Simulation summary

With DFT-HSE06, we obtain for orthorhombic KNaCu2S2 (#44) a Na–neighbour distance averaged over the 12 closest atoms of 3.184 Å.